Formula, Symmetry, System, measured, Theory, Result
In3AuO6, P-1, at 2 GPa, -, r²SCAN, lattice constant a 3.341 Å; lattice constant b 5.412 Å; density 8.615 g/cm³; mean distance to the nearest neighbour 2.069 Å; mean distance from the In site to its first shell of neighbours 2.195 Å
Nb1 Si4 Ti2 V1, Pmmm, -3% biaxial strain parallel to (010), -, r²SCAN, lattice constant a 3.411 Å; lattice constant b 4.501 Å; lattice constant c 7.241 Å; density 5.256 g/cm³; mean distance to the nearest neighbour 2.466 Å; shortest distance from Si to its first shell of neighbours 2.443 Å
SrMoO3, I4/mcm, -, "SrMoO3 (perovskite, Pm-3m): density 6.12 g/cm³ (from unit-cell volume)", PBEsol, lattice constant a 5.592 Å; lattice constant c 7.909 Å; density 6.219 g/cm³; mean distance to the nearest neighbour 2.138 Å
Mo2AlN, P63/mmc, -1% biaxial strain in the (11-20) plane, -, r²SCAN, lattice constant a 2.823 Å; lattice constant c 14.52 Å; density 7.627 g/cm³; mean distance to the nearest neighbour 2.299 Å; shortest distance from N to its first shell of neighbours 2.148 Å; longest distance from N to its first shell of neighbours 2.172 Å